Calculated properties

Calculations on sodium thallium silver telluride (NaTlAg₂Te₂) (space group P3̄m1) with DFT (PBEsol) yield a calculated smallest direct gap of 0.239 eV. Calculations on Cl2 Mg2 S1 (space group R3̄m) with HSE06+D3(BJ) yield a calculated smallest direct gap of 5.471 eV. With HSE06 hybrid DFT, we obtain for Al6PAs4Sb (space group P3m1) (on the lattice of Ga6PAs4Sb) a calculated smallest direct gap of 1.297 eV. With Hartree-Fock, we obtain for NSe2O (space group P-1) (at 2 GPa) a calculated smallest direct gap of 7.519 eV. With HSE06 hybrid DFT, we obtain for Cl3 Mg3 P1 (space group Pm) a calculated smallest direct gap of 2.867 eV. Calculations on Y2Se2Te (space group P-3m1) (on the lattice of Y2S2Te) with DFT-LDA yield a calculated smallest direct gap of 1.189 eV. With DFT (PBEsol), we obtain for ordered Ga₀.₅Al₀.₅N (space group P4/mmm) (+1% biaxial strain in the (100) plane) a calculated smallest direct gap of 2.015 eV. With HSE06 hybrid DFT, we obtain for lanthanum palladium antimonide (LaPdSb) (space group F4̄3m) a calculated smallest direct gap of 1.339 eV, a directional harmonic mean hole mass ⟨1/mh*⟩⁻¹ of 0.166 m₀, an isotropic shear modulus μ (Hill approximation) of 37.64 GPa, a VRH Young's modulus of 98.08 GPa, a C11 of 145.3 GPa and a C12 of 51.71 GPa.